| crystal | space group | theory | remark | total magnetic moment per atom [μ_B/atom] |
|---|---|---|---|---|
| rhombohedral Li4O3 (lithium oxide) | R-3m | r²SCAN | - | 0.00 |
| trigonal TaVSbTe6 | P3 | r²SCAN+rVV10 | the magnetic order is undecided | 0.07 |
| Y4Co3IO14 | R-3m | r²SCAN+U | the magnetic order is undecided | 0.09 |
| triclinic MnCu4C2S2 | P1 | r²SCAN+rVV10 | - | 0.00 |